Calculated properties

## gas-phase dissociative ionization e⁻ + Ir(iPr-amd)(CO)2 → Ir(iPr-amd)(CO)⁺ + CO + 2 e⁻, iPr-amd: N,N'-diisopropylacetamidinato
PBE0-D3(BJ)//ωB97X-D3(BJ) results
remark: not checked against measurements
minimum energy thermochemically required for the reaction at 0 K: 9.55 eV

## the gas-phase dissociative electron attachment e⁻ + MoCpMe(CO)3 → MoMe(CO)3 + Cp⁻
r2SCAN-D4//ωB97X-D3(BJ) results
remark: not checked against measurements
minimum energy thermochemically required for the reaction at 0 K: 2.10 eV

## the gas-phase ion-pair formation e⁻ + ZnCl2(CO) → ZnCl(CO)⁺ + Cl⁻ + e⁻
B2GP-PLYP-D3(BJ)//ωB97X-D3(BJ) results
remark: not checked against measurements
minimum energy thermochemically required for the reaction at 0 K: 7.99 eV

## gas-phase ion-pair formation e⁻ + OtBu → Me2CO⁺ + CH3⁻ + e⁻, parent molecule: tert-butoxyl radical
r2SCAN-D4//ωB97X-D3(BJ) results
remark: not checked against measurements
minimum energy thermochemically required for the reaction at 0 K: 9.50 eV

## gas-phase dissociative ionization e⁻ + GaMe2(NMe2) → GaMe(NMe2) + CH3⁺ + 2 e⁻
ωB97M-V//ωB97X-D3(BJ) results
remark: not checked against measurements
minimum energy thermochemically required for the reaction at 0 K: 13.04 eV

## gas-phase DEA pathway of Ca(OH)2 with Ca(OH)⁻ as the ionic fragment and OH as the neutral fragment
r2SCAN-D4//ωB97X-D3(BJ) results
remark: not checked against measurements
minimum energy thermochemically required for the reaction at 0 K: 3.87 eV

## gas-phase dissociative ionization e⁻ + MoO2Cl2(NHMe2) → MoO2Cl(NHMe2)⁺ + Cl + 2 e⁻
B2GP-PLYP-D3(BJ)//ωB97X-D3(BJ) results
remark: not checked against measurements
minimum energy thermochemically required for the reaction at 0 K: 10.47 eV

## the gas-phase dissociative electron attachment e⁻ + Ge(OH)(acac) → Ge(OH)⁻ + acac, acac: acetylacetonato
r2SCAN-D4//ωB97X-D3(BJ) results
remark: not checked against measurements
minimum energy thermochemically required for the reaction at 0 K: 3.30 eV